DFT results

According to harmonic transition-state theory on optB88-vdW//rev-vdW-DF2, Ir(CH2CHCH2)3* dissociation into Ir(CH2CHCH2)2* and CH2CHCH2* on Ir(211) with 7.7 preadsorbed NH per nm² (surface cell area 1.82 nm²) (remark: the same calculation in rev-vdW-DF2 missed its lab check on clean surfaces' barriers; may be too fast, as any rise to the separated fragments isn't counted) has a decadic logarithm of the forward rate coefficient in s⁻¹ at 200 °C of 7.3, a decadic logarithm of the forward rate coefficient in s⁻¹ at 300 °C of 8.3, a decadic logarithm of the forward rate coefficient in s⁻¹ at 400 °C of 9.0 and a common logarithm of the reaction probability per surface collision from the gas phase at 300 °C, layer blocking not included of 0.0.

At the r²SCAN+rVV10 level, a P atom (bonded to 3 H, and to Ge of the surface) of intact adsorbed PH3 on bare Ge(100), with buckled dimers (p(2×2)) (coverage 0.78 per nm²) shows a bond distance R(P–H) of 1.41 angstrom, a distance from adsorbate P to the bonded surface Ge atom of 2.39 angstrom and a vertical distance above the highest heavy atom of the adsorbate-free surface of 1.4 angstrom.

At the ωB97M-V//ωB97X-D3(BJ) level, the gas-phase dissociation YEt2(NH2)⁺ (rearranged) → YEt(NH2)⁺ (rearranged) + C2H5 (remark: not checked against measurements) shows a dissociation energy (T = 0 K) of 0.95 eV.

At the DFT-HSE06 level, interstitial O in amorphous InGaZnO4 of low density (5.53 g/cm³) (remark: a learned potential made the glass; not checked against measurements; it may sooner change its charge at most sites; a lower hop is often missed) shows a standard deviation over sites of the lowest single-hop barrier (charge 0, the O-O bond passes to another pair of O) of 0.21 eV.

At the r²SCAN+rVV10 level, palladium substituting for cadmium in CdMg3Te4 in P-43m, No. 215 (chemically ordered alloy) (remark: this charge state isn't settled) shows a d_min(Pd–Te), q = 0 of 2.68 angstrom and an off-center distance of the Pd dopant, charge state 0 of 0.22 angstrom.

According to r²SCAN+rVV10 on rev-vdW-DF2 geometries, an ordered monolayer of the aminosilane C22H49NSi (O-H* + R-SiMe2(NMe2) → O-SiMe2R* + HNMe2, R = octadecyl) on hydroxylated α-Al2O3(1-102) with terminal and bridging OH densities of 4.1 and 4.1 nm⁻² respectively (remark: this kind of calculation missed its lab check) has a molecular surface concentration (2.05 or 2.74, whichever has the lower energy per molecule) of 2.05 molecules/nm².

At the DFT-r2SCAN level, the complex formed by a vacancy on the oxygen sublattice and titanium substituting for hafnium in monoclinic hafnium(IV) oxide (O site with 4 Hf ligands, mean bond length 2.20 Å, net spin moment 1 μB when the charge is -1 and 2 μB when it is -2) (remark: such barriers missed their lab check, and real ones can be far lower) shows an electron capture barrier Eb (classical, CCD, initial charge state q = -1) of 0.06 eV.

At the PBEsol + defect scattering theory level, C at a vacancy of Pt near Pt on Si's site in platinum monosilicide in Pnma, No. 62 (remark: not checked against measurements; the crystal distorts easily, so it may depend on the cell; may depend on the cell's size) shows an orientationally averaged specific residual resistivity (dilute limit) of 63.3 μΩ cm per at.%, a dilute-limit defect resistivity per at.% for current along a of 53.4 μΩ cm per at.%, a b-axis residual resistivity per atomic percent in the dilute limit of 53.9 μΩ cm per at.% and a residual resistivity increase per at.% of defects along [001], dilute limit of 82.6 μΩ cm per at.%.

At the DFT-r2SCAN level, N on O's site in hexagonal La2O3 in P-3m1 (net spin 0 μB at charge +7 and 1 μB at charge +6, in a metastable form at charge +7) (remark: it has rearranged away from the named sites; one charge is never the lowest (negative U); an unsure charge correction; one charge would lose its carrier to a band; the host also self-traps holes; such barriers missed their lab check, and real ones can be far lower) shows a ΔEb for hole capture, q = +6 (classical, from potential energy curves along the configuration coordinate) of 0.77 eV.

At the r²SCAN+rVV10 level, Al/Fe(100) (single adatom) (remark: this method missed its lab check on metal adatoms) shows an adsorption energy referenced to the isolated gas-phase atom (negative if bound) of -4.001 eV.

At the HISS level, N_O with added H near the a-Al2O3/a-InGaZnO4 interface (depth in a-InGaZnO4 = 2.7 Å, relative to interface 2) (remark: one site in one model; the passivant doesn't stay bonded at the defect; a nearby site is lower; a lower state of another sort isn't counted; includes a wider rearrangement of the stack; an unsure charge correction; its depth differs with its charge; the same calculation in HSE06 missed its lab check) shows a +6/+3 trap level above the valence band edge of amorphous InGaZnO4 of 2.07 eV.

According to HISS, the complex formed by hydrogen in an interstitial position and aluminum substituting for zirconium in hafnium zirconate in Pc, No. 7 (spin state with total moment 0 μB for defect charge 0 and 1 μB for defect charge -1) (remark: one charge is never the lowest (negative U); this method missed its lab check) has a trap level Et − Ev (0/−) of 6.06 eV and a trap depth Ec − Et (0/−) of 0.44 eV.

At the PW6B95-D3(BJ)//ωB97X-D3(BJ) level, an intermediate in the gas-phase formation of SnHCl and Al(CH3)2Cl from SnCl2 and AlH(CH3)2 via ligand exchange (in the singlet state, with the new bonds and those yet to be cleaved) (remark: not checked against measurements) shows a relative enthalpy at 298 K (vs. separated reactants) of -141.2 kJ/mol.

According to r²SCAN on HSE06 geometries, the complex formed by lithium in an interstitial position and a substitutional platinum dopant in diamond cubic elemental silicon in Fd-3m, No. 227 (charge 0, spin 1/2, about C1 symmetry, nucleus: Si with 4 Si at 2.35 to 2.36 Å, 5.96 Å from the atom with the most spin, mean of 2 alike) (remark: the ground state is unsure) has a Voronoi spin population of the atom of 0.032 electrons.

At the DFT-HSE06 level, the complex formed by fluorine substituting for nitrogen and arsenic substituting for nitrogen in wurtzite gallium mononitride (spin-polarized, total moment 0 μB at charge state +2 and 1 μB at charge state +1, not the lowest-energy structure but a metastable one at charge state +2) (remark: one charge is never the lowest (negative U); from an extrapolated curve; such barriers missed their lab check, and real ones can be far lower) shows an electron capture barrier Eb (classical, CCD, initial charge state q = +2) of 0.06 eV, an activation barrier for capture of an electron at charge +2, Marcus model of 0.06 eV and a Marcus activation energy for hole capture by the defect in charge state +1 of 0.22 eV.

According to HSE06 ΔSCF, an O atom (bonded to 1 Ge at 1.77 Å and 2 Hf at 2.24 to 2.40 Å; 3.7 Å from the defect's centre; 0.8 Å into the amorphous HfO2 from the interface) at a Ge dangling bond (backed by three Ge) with added F (charge 0; at the interface) in a stack of HfO2 on Ge(001) (remark: atoms' shifts narrowly missed their lab check; one small model of the interface) has a ΔBE(O 1s) vs. the interior mean of defect-free amorphous HfO2 of 0.73 eV.

At the DFT-HSE06 level, the Au_Si–H complex near the Si(001)/SiO2 interface (distance from interface 1 into the Si: 3.6 Å) (remark: one site in one model) shows a net magnetic moment (spin only) in charge state +1 of 1 μ_B and a largest local magnetic moment by Hirshfeld analysis, on Si, charge state +1 of 0.23 μ_B.

According to DFT-HSE06, In_As near the HfO2/InAs(001) interface with In termination of the InAs (1.1 Å into the InAs from interface 2, the lower cation-terminated (001) face of InAs against HfO2, at a site bonded to 4 In) (remark: one site in one model; one charge is only metastable; this method missed its lab check; includes rebonding) has a vertical CTL from q = -1 to q = 0 with respect to the InAs VBM of 0.11 eV, a reorganization energy in the final charge state, q = -1 → 0 of 0.54 eV and a total mass-weighted displacement, 0/-1 of 25.0 amu^½ Å.

At the DFT-r2SCAN level, Nb on Pt's site at the coherent twin boundary on (111) in platinum in Fm-3m, No. 225 (remark: not checked against measurements; the reference site may not be converged) shows a segregation energy at the site closest to the fault plane (negative = bound) of -0.049 eV.

At the rev-vdW-DF2 level, atomic F on the Co/Si-terminated CoSi2(110) surface (the most weakly bound atom of an adsorbed layer of 9.9 F atoms/nm² (8 per cell), with the others left on the surface, most stable site) (remark: the layer reconstructs the surface, and other reconstructions may be lower; metastable, as a structure with a displaced host atom lies lower) shows an imaginary vibrational frequency of F in the fixed host (lowest of three modes) of 60 cm⁻¹, a median of the three fluorine vibration frequencies in the rigid-lattice approximation of 167 cm⁻¹ and a F vibrational frequency (highest of three modes, frozen lattice) of 635 cm⁻¹.

At the DFT-PBEsol level, P21/c-phase Hf0.5Zr0.5O2 with 3.12% of the cation sites taken by Y and 1.56% of the anion sites taken by F (σ = 0, single SQS configuration, Zr16Hf15YO63F) shows a direction-averaged clamped-strain static permittivity of 19.2, a smallest principal value of εr^S (static) of 15.8, a second-largest principal static permittivity at constant strain of 20.0 and a largest eigenvalue of the static dielectric tensor at fixed strain of 21.8.

According to DFT-r2SCAN, a Ga atom (bonded to 4 O; to 5 O without the defect; 2.32 Å from the defect) at an O vacancy (charge 0; the missing O was bonded to 3 Ga; nearest metals Ga at 1.4 Å, Ga at 1.6 Å, Ga at 2.3 Å, In at 3.2 Å and In at 3.7 Å) in a-InGaO (In:Ga = 1:2) (remark: such values missed their lab check; a learned potential made the glass; includes a lasting rearrangement of the glass) has a ⁷¹Ga quadrupolar coupling constant C_Q of -18.4 MHz and an electric-field-gradient (EFG) asymmetry η of 0.33.

According to HSE06 on r²SCAN geometries, an O atom (bonded to 2 In and 2 Ga; 3.54 Å from the defect) at interstitial H (charge -1; as a hydroxyl; nearest metals Ga at 2.4 Å, Ga at 2.6 Å, Ga at 2.6 Å, In at 2.7 Å and In at 3.4 Å) in amorphous In-Ga oxide (In:Ga = 1:1) (remark: such values missed their lab check; a learned potential made the glass; metals trap two of the electrons, and in HSE06 such forms are almost never as stable as charge +1) has a ¹⁷O quadrupolar coupling constant C_Q of 1.23 MHz.

At the r²SCAN ΔSCF on HSE06 geometries level, an O atom (bonded to 3 Hf at 2.05 to 2.12 Å; 0.3 Å from the defect's centre; 3.1 Å into the monoclinic HfO2 from the interface) at an O vacancy (charge +2; 3.4 Å into the monoclinic HfO2 from the interface) in a stack of monoclinic HfO2(001)/amorphous SiO2 stack (remark: atoms' shifts narrowly missed their lab check; one small model of the interface; atoms move off their sites; the defect has rebonded away from its first site) shows an O 1s core-level shift relative to the mean binding energy inside the defect-free monoclinic HfO2 of 0.62 eV.